crystal  case  theory  remark  result
H2O adsorbed on bare Si(111), with adatoms and rest atoms (2×2)  adsorbed without dissociation, 0.65/nm²  rev-vdW-DF2//r2SCAN+rVV10  the same calculation in r2SCAN+rVV10 missed its lab check  adsorption energy (negative if bound) -0.33 eV
amorphous SiO2 with one OH group to six Si (modelled as Si36O75H6)  one NH3 molecule  rev-vdW-DF2 on r2SCAN+rVV10 geometries  not checked against measurements; the glass is a bond-switching model  solution energy at the lowest site (from the free gas, negative if bound, median over 5 cells) -0.80 eV